DFT results

Task: estimate the GFN1-xTB (tight binding) result for GeSi₇ in P-43m (+1% [111] uniaxial strain) (remark: without LO-TO splitting).
Answer: highest zone-center phonon frequency 436 cm⁻¹

Task: estimate the optB88-vdW result for TiMo in Cmmm.
Answer: volume 15.9 Å³ per atom

Task: estimate the vdW-DF-C09 result for W₂Ta₂Se₇Te in P3m1 (remark: doubtful: it includes the strain energy of another functional's geometry).
Answer: formation energy -0.58 eV per atom

Q: What does PBE give for Ba₂As₂O₅ in P2₁/c?
A: The mean distance from the As site to its 4 nearest neighbours is 2.113 Å.

Q: What does PBEsol give for TaNbN₂ in Pmm2 (3 GPa)?
A: The volume is 10.5 Å³ per atom.

Q: What does MACE-MPA-0 (machine-learned potential) give for Ge7Si in P3m1 (-1% biaxial strain in the (0001) plane)?
A: The energy relative to the unstrained cell is 2.505 meV/atom and the mean in-plane stress, positive in tension is -1.779 GPa.

Task: estimate the TPSS result for Ge5Sn3 in Pmm2 (remark: doubtful: it includes the strain energy of another functional's geometry).
Answer: formation energy 0.03 eV per atom

Q: What does PBEsol give for Cd₂HfO₄ in Pbam?
A: The hole mass (harmonic mean over directions) is 1.103 m_e.

Task: estimate the SevenNet-0 (machine-learned potential) result for Al₄AsN₃ in P-43m.
Answer: volume 13.5 Å³ per atom

Q: What does PBE give for Zn₃GaAlO₆ in R3m?
A: The mean electron effective mass is 0.24 electron masses.

Task: estimate the PBE result for CuPt-ordered Ga₂PAs in R3m (uniaxial strain ∥ [0001]: +3%, transverse dimensions constant) (remark: without LO-TO splitting).
Answer: highest zone-center phonon frequency 316 cm⁻¹

Task: estimate the LDA result for a sheet of Sc2Ge2Se5 (+2% biaxial strain in its plane).
Answer: mean distance to the nearest neighbour 2.684 Å, height between the outermost atoms 12.32 Å, shortest distance from Se to its first shell of neighbours 2.582 Å and longest distance from Se to its first shell of neighbours 2.840 Å